| Crystal | Space group | Case | Theory | Remark | Result |
|---|---|---|---|---|---|
| Li2TaNbO6 | R-3 | (11-20) surface, 10.4 Å film | HSE06@PBE | - | computed band-gap energy 5.14 eV |
| ordered Hf0.5Zr0.5 | - | (11-20)-oriented film, thickness ≈ 10 Å | GGA-PBE | - | a 5.127 angstrom; b-axis length 5.572 angstrom; average nearest-neighbour interatomic distance 3.044 angstrom; geometric thickness (center to center of the outermost atoms) 7.795 angstrom |
| SnSeS | - | two-dimensional (2D) nanosheet | DFT-LDA | doubtful: the cell and its end members may not have kept one structure | enthalpy of mixing from the two-dimensional end members SnS2 and SnSe2 of the same structure type 5.528 meV atom⁻¹ |
| HfSi4C5(100) slab | No. 82 | 7.1 Å thick | GGA-PBE | doubtful: it includes the strain energy of another functional's geometry | surface energy 3.33 J/m2 |
| PbGeSSe | Pmn21 | (010) surface, 11.5 Å film | PET-OMat-S (machine-learned potential) | - | surface energy 0.03 J/m2 |
| Cu2Ti3CrS8 | No. 166 | - | SevenNet-0 (machine-learned potential) | - | G_Hill 31.42 GPa; VRH-averaged elastic modulus E 84.47 GPa; highest Γ-point phonon frequency of the simulation cell 390.3 cm-1; energy of mixing ΔE_mix (reference states: CuTi2S4 and CuCr2S4, both in space group Fd-3m) -4.540 meV atom⁻¹ |
| Al3PAs2 | I-4m2 | (100) surface, 4.0 Å film | r2SCAN meta-GGA | - | ionization energy 5.98 eV |
| NbVC | No. 156 | neutral point defect B_{i}, 27-site supercell | r²SCAN+rVV10 | - | average DOS within approximately ±0.4 eV of the Fermi level 0.459 states/eV per atom |